Calculated properties

crystal & symmetry & case & functional & remark & result \\
\hline
(100) Tl2TiO3 surface & Pnma, no. 62 & 6.3 Å film & HSE06 & doubtful: the cells may differ in a second way, such as a distortion that only some of them made, so their differences needn't come from the stated change & calculated minimum direct band gap 4.068 eV \\
Ti2TaMo3 & P4mm, no. 99 & - & PET-OMAD-S (machine-learned potential) & without LO-TO splitting & ω_max(Γ) 265 cm-1 \\